DFT results

| Crystal | Functional | Remark | Result |
|---|---|---|---|
| Imm2 Cu2SnTe3(121) on R-3c CaCO3(10-11) | r²SCAN+rVV10 with HSE06 band edges | this method failed a lab check: a barrier's change between two metals on one substrate | electron barrier 3.39 eV; hole barrier 3.74 eV |
| Ti3SiC2/InGaAs2(110) contact | r²SCAN with HSE06 band edges | this method failed a lab check: a barrier's change between two contacts on one III–V crystal; this method failed a lab check: a barrier's change between two nitrides or other such compounds on Si or Ge | electron barrier -0.240 eV; hole barrier 0.759 eV |
| Pnma YScO3(001) on Fm-3m Ba2MgWO6(110) | r²SCAN+rVV10 with HSE06 band edges | - | valence offset (film less substrate) 0.270 eV; conduction offset (film less substrate) 2.28 eV |
| PdS2/HfS2 bilayer | HSE06 with r²SCAN's spin-orbit shift | - | calculated lower sheet's gap 2.01 eV; calculated upper sheet's gap 2.21 eV |